{"formula": "MgHf2O5", "sg": "Cmcm", "case": "(001) surface, 15.7 Å film", "xc": "PBE0@PBE", "theoretical electronic band gap [eV]": 5.93}